DFT results

| crystal | space group | case | theory | remark | result |
|---|---|---|---|---|---|
| tau4-Al3FeSi2 | Pbcn | (110)-oriented surface | r²SCAN | on the first side of (110), N next to Al, H to Si | barrier to splitting adsorbed NH3 in r2SCAN 0.58 eV; transition-state energy for splitting NH3 in r2SCAN -0.53 eV; energy of NH3's fragments side by side in r2SCAN -1.16 eV |
| AlCu14Sc | Pmm2 | (010)-oriented surface | r²SCAN | on the ScCu7 side of (010), N next to Sc, H to Cu and Sc | barrier to splitting adsorbed NH3 in r2SCAN 1.10 eV; transition-state energy for splitting NH3 in r2SCAN -0.23 eV |
| ordered Ba0.5Sr0.5As | P-62m | (10-10)-oriented surface | r²SCAN | on (10−10), N next to Ba and Sr, H to As and Ba | barrier to splitting adsorbed NH3 in r2SCAN 0.57 eV; transition-state energy for splitting NH3 in r2SCAN -0.27 eV |
| SrBa4Ge3 | I4/mcm | (112)-oriented surface | r²SCAN | on (112), N next to Ba and Sr, H to Ge and Sr | barrier to splitting adsorbed NH3 in r2SCAN 0.49 eV; transition-state energy for splitting NH3 in r2SCAN -0.16 eV |
| YCu6Al6 | Immm | (001) surface | r²SCAN | on the Al side of (001), nearest to Al and Cu | barrier to splitting adsorbed NH3 in r2SCAN 1.11 eV; transition-state energy for splitting NH3 in r2SCAN -0.12 eV; energy of NH3's fragments side by side in r2SCAN -0.97 eV |
| SrLi4O | P4/nmm | (001)-oriented surface | r²SCAN | on the SrO side of (001), N next to Sr, H to O and Sr | barrier to splitting adsorbed NH3 in r2SCAN 0.28 eV; transition-state energy for splitting NH3 in r2SCAN -0.24 eV |
| HfSm2N3 | P21/m | (101)-oriented surface | r²SCAN | on (101), N next to Sm, H to N and Sm | barrier to splitting adsorbed NH3 in r2SCAN 0.34 eV |
| ordered Hf0.25Ti0.75C | R-3m | (01-18)-oriented surface | r²SCAN | on (01−18), N next to Hf, H to C and Hf | barrier to splitting adsorbed NH3 in r2SCAN 0.94 eV; transition-state energy for splitting NH3 in r2SCAN -0.04 eV |
| ThGeO | Pmmm | (130)-oriented surface | r²SCAN | on (130), N next to Th, H to Ge and Th | barrier to splitting adsorbed NH3 in r2SCAN 0.74 eV; transition-state energy for splitting NH3 in r2SCAN -0.29 eV |
| Al12Ga4SiAs15 | I-43m | (110)-oriented surface | r²SCAN | on the Ga2Al2SiAs3 side of (110), N next to Al, H to Si | barrier to splitting adsorbed NH3 in r2SCAN 0.97 eV; transition-state energy for splitting NH3 in r2SCAN -0.59 eV; energy of NH3's fragments side by side in r2SCAN -1.23 eV |
| Mo6Se7 | R3 | (10-11) surface | r²SCAN | on the first side of (10−11), N next to Mo, H to Se | barrier to splitting adsorbed NH3 in r2SCAN 0.98 eV; transition-state energy for splitting NH3 in r2SCAN -0.43 eV; energy of NH3's fragments side by side in r2SCAN -1.17 eV |
| PbCa4Sr2SiO2 | I4/mmm | (100)-oriented surface | r²SCAN | on (100), N next to Ca, H to O and Sr | barrier to splitting adsorbed NH3 in r2SCAN 0.33 eV; transition-state energy for splitting NH3 in r2SCAN -0.45 eV |